A two-dimensional (2D) nanosheet of ordered In₀.₇₅Ga₀.₂₅Se₀.₇₅S₀.₂₅ was studied in HSE06@PBE, where its calculated minimum direct band gap equals 2.743 eV.